Simulation summary

formula & system & theory & result \\
\hline
anatase TiO$_{2}$ & Ag-on-Ti substitution (Ag$_\text{Ti}$) & DD-RSH-CAM & closest silver–oxygen distance, charge state +3 1.90 angstrom; magnitude of the Ag displacement from its lattice site for defect charge +3 0.19 angstrom; closest silver–oxygen distance, charge state +2 1.92 angstrom; magnitude of the Ag displacement from its lattice site for defect charge +2 0.19 angstrom; closest silver–oxygen distance, charge state -1 2.08 angstrom; magnitude of the Ag displacement from its lattice site for defect charge -1 0.00 angstrom \\
beta-Ga$_{2}$O$_{3}$ & interstitial Ag (Ag$_\text{i}$) & HSE06 & closest silver–oxygen distance, charge state +3 1.88 angstrom; closest silver–oxygen distance, charge state +2 1.96 angstrom; closest silver–oxygen distance, charge state +1 2.01 angstrom \\